First-principles data

We ran transition-state theory on rev-vdW-DF2//r²SCAN+rVV10 on the etch step *Cu + *F → CuF(g) (the Cu is an adatom, and takes F from the terrace) on Cu(111) with 1.1 F/nm² on the terrace (0.88 nm² cell) (remark: not checked against measurements; the products lie above the transition state) and found that its log10 of the rate constant for crossing the barrier (in s⁻¹) at 25 °C is 10.7, its log10 of the rate constant for crossing the barrier (in s⁻¹) at 250 °C is 11.6 and its log10 of the rate constant for crossing the barrier (in s⁻¹) at 600 °C is 12.1.

We ran optB88-vdW//rev-vdW-DF2 on the reaction CCC(C)O* → CCO* + C2* on Ru(10-11) (remark: the same calculation in rev-vdW-DF2 missed its lab check) and found that its activation energy from the adsorbed reactant is 0.60 eV.